Simulation summary

r²SCAN+rVV10 shifted to the HSE06 gap gives monoclinic RbTe3 (C2/m, monoclinic) a calculated absorption onset relative to the band gap of 0.27 eV, a direct absorption onset at α = 10 μm⁻¹ of 0.82 eV, an α at 589 nm (direct transitions only) of 50 per μm and a photovoltaic efficiency limit of a 0.5 μm film from direct optical transitions of 5.4 %.

DFT-r2SCAN gives orthorhombic Eu2AgSi3 (Fddd, orthorhombic) a bare intraband plasma frequency ħω_p of 1.32 eV, a minimum unscreened plasma energy over polarizations of 0.97 eV, an energy of the lowest plasmon mode of 13.47 eV, an opaque-surface solar absorptance α_sol of 57 %, a light transmittance τv of a 10 nm layer of 30 % and a spectral width of the hyperbolic regime of 0.00 eV.

DFT-r2SCAN predicts that orthorhombic Er3Rh3Ga8 (Immm, orthorhombic) has a ρλ along the worst axis of 29.9 ×10⁻¹⁶ Ω m².

r²SCAN shifted to the HSE06 gap + spin-orbit coupling gives BiIn2Se4I (Pnma) a refractive index at 589 nm for light polarized along a of 3.54, a n (E ∥ b, λ = 589 nm) of 3.87 and a refractive index nc at 589 nm of 3.32.

r²SCAN+rVV10 gives trigonal CsBiHgCl6 (P312, trigonal) an E_f of -1.35 eV atom⁻¹.

DFT-r2SCAN gives rhombohedral Li6IrO6 (R-3, rhombohedral) an ab-plane hole mass of 4.2 m_0 and a mh* along c of 4.2 m_0.

DFT-r2SCAN gives Y2Ni4Ge3Si (P-4m2) a reflectance at a wavelength of 450 nm of 41 %, a reflectance at a wavelength of 550 nm of 41 %, a reflectance at a wavelength of 633 nm of 54 % and a reflectance at a wavelength of 650 nm of 55 %.

DFT-r2SCAN gives tetragonal VNi2Pt (I-4m2, tetragonal) an imaginary part of the interband dielectric function at 3 eV of 21 and an imaginary part of the interband dielectric function at 5 eV of 5.7.

DFT-r2SCAN gives monoclinic Y3Ni7Ge4 (C2/m, monoclinic) a DOS at EF of 0.62 per eV per atom.

DFT-r2SCAN gives tetragonal SrIrAl4Si2 (P4/mmm, tetragonal) an electronic density of states N(EF) with SO coupling of 0.20 per eV per atom.

DFT-r2SCAN predicts that hexagonal LaCo2Si (P6_3/mmc, hexagonal) has a spectral width of the hyperbolic regime of 0.00 eV and an average imaginary part of the interband relative permittivity (800–2500 nm) of 28.

DFT-r2SCAN predicts that Ca2ZrPt7P3 (I-4m2) has a bare intraband plasma frequency ħω_p of 2.86 eV, a minimum unscreened plasma energy over polarizations of 2.06 eV, an energy of the lowest plasmon mode of 14.54 eV, an opaque-surface solar absorptance α_sol of 47 %, a light transmittance τv of a 10 nm layer of 27 % and a spectral width of the hyperbolic regime of 0.00 eV.

DFT-r2SCAN predicts that orthorhombic ZrPt4 (Imma, orthorhombic) has a smallest platinum–platinum separation d_min of 2.64 Å and a shortest Zr–Pt distance of 2.78 Å.

r²SCAN shifted to the HSE06 gap gives brannerite-type MgV2O6 a 589 nm index of refraction with vibration direction nearly normal to (001) of 2.17, a n (E ∥ b, λ = 589 nm) of 2.28 and a n(589 nm) at 6° from the a axis of 2.45.

DFT-r2SCAN predicts that cubic HfNi4Cu (F-43m, cubic) has a reflectance at a wavelength of 450 nm of 50 %, a reflectance at a wavelength of 550 nm of 62 %, a reflectance at a wavelength of 633 nm of 69 % and a reflectance at a wavelength of 650 nm of 68 %.

r²SCAN+rVV10 gives tetragonal K2ReCl5F (I4mm, tetragonal) a magnetization M of 0.00 Bohr magnetons per atom.

DFT-r2SCAN gives orthorhombic ordered Mg2.5Zn0.5Au (Pbam, orthorhombic) an imaginary part of the interband dielectric function at 3 eV of 6.0 and an imaginary part of the interband dielectric function at 5 eV of 2.5.

DFT-r2SCAN gives hexagonal Nb2AuGa3 (P6_3/mmc, hexagonal) an absorption cross section per unit volume of a small sphere in water from 400 to 700 nm of 12 μm²/μm³ and an absorption cross section per unit volume of a small sphere in water from 700 to 1350 nm of 4.4 μm²/μm³.

r²SCAN+rVV10 gives Ba6SbSe2I3 (C2/m) an antimony electric field gradient (Vzz) of 2.89 ×10²¹ V/m², an asymmetry parameter η of the Sb EFG tensor of 0.06, an abs(CQ) for Sb of 37.9 MHz, a highest-frequency Sb NQR line of 11.4 MHz, a selenium electric field gradient (Vzz) of 2.03 ×10²¹ V/m² and an asymmetry parameter η of the Se EFG tensor of 0.04.

r²SCAN shifted to the HSE06 gap predicts that tetragonal Na4PuO5 (I4/m, tetragonal) has a static refractive index n(0) of 1.88, an ion-clamped dielectric constant of 3.54, an index of refraction at 589 nm of 1.93, a long-wavelength birefringence of 0.120, a refractive-index anisotropy at 589 nm of 0.119 and a V-number of 21.

DFT-r2SCAN predicts that orthorhombic YSc2Al (Immm, orthorhombic) has a ⟨q_Bader⟩(Al) of -2.26 e.

DFT-r2SCAN gives LaNdCu2O4 (P-3m1) a shortest Cu–O distance of 1.80 Å, a shortest Nd–O distance of 2.41 Å and a shortest La–O distance of 2.43 Å.

DFT-r2SCAN gives cubic Dy3S4 (I-43d, cubic) a volume of 20.3 A^3/atom.

DFT-r2SCAN predicts that tetragonal Cr2FeNi9 (P4/mmm, tetragonal) has a μ_0M_s of 1.17 T and an electron spin polarisation at εF of 24 %.